Compound	Symmetry	Case	Theory	DOS near E_F (about ±0.2 eV) [states/eV per atom]
Hf2Ge	I4/mcm	-3% biaxial strain in the (001) plane	DFT-LDA	0.506